{"formula": "CsI3Tl2", "sg": "P-3m1", "xc": "DFT (PBEsol)", "conduction-band effective mass [mₑ]": 0.38}
{"formula": "F8MgZn3", "sg": "Immm", "xc": "DFT-LDA", "conduction-band effective mass [mₑ]": 0.45}
{"formula": "I8LiRb3", "sg": "Cm", "xc": "r2SCAN meta-GGA", "remark": "doubtful", "conduction-band effective mass [mₑ]": 1.33}
{"formula": "Mg2HgZnTe3Se", "sg": "Pm", "xc": "r2SCAN meta-GGA", "conduction-band effective mass [mₑ]": 0.14}
{"formula": "Zn3Se2O", "sg": "Cmc21", "xc": "DFT (PBEsol)", "conduction-band effective mass [mₑ]": 0.10}
{"formula": "Cl6MnNa2Sn", "sg": "R3", "xc": "DFT (PBEsol)", "conduction-band effective mass [mₑ]": 1.56}
{"formula": "AsCa2MgP", "sg": "Cmc2_1", "xc": "r2SCAN meta-GGA", "conduction-band effective mass [mₑ]": 0.38}
{"formula": "Se3Te4Zn7", "sg": "R3m", "xc": "DFT (PBEsol)", "conduction-band effective mass [mₑ]": 0.08}
{"formula": "GeIn2O6Zn", "sg": "R-3", "xc": "vdW-DF", "conduction-band effective mass [mₑ]": 0.20}
{"formula": "Au2SiTe3", "sg": "Cmc21", "xc": "SCAN+rVV10", "conduction-band effective mass [mₑ]": 0.30}
{"formula": "Ca2GeI6", "sg": "R-3m", "xc": "DFT-LDA", "conduction-band effective mass [mₑ]": 0.32}
{"formula": "BaCa3CdTe5", "sg": "Cm", "xc": "BEEF-vdW", "conduction-band effective mass [mₑ]": 0.79}
{"formula": "BiKLiRb", "sg": "P2_1/m", "xc": "r2SCAN meta-GGA", "conduction-band effective mass [mₑ]": 0.14}
{"formula": "Al4As4Ga4P3Sb", "sg": "Pm", "xc": "DFT (PBEsol)", "conduction-band effective mass [mₑ]": 0.15}
{"formula": "Mg3S3Se2Zn2", "sg": "R3m", "xc": "r2SCAN meta-GGA", "conduction-band effective mass [mₑ]": 0.19}
{"formula": "RaGa2H6", "sg": "R3m", "xc": "N12", "conduction-band effective mass [mₑ]": 0.65}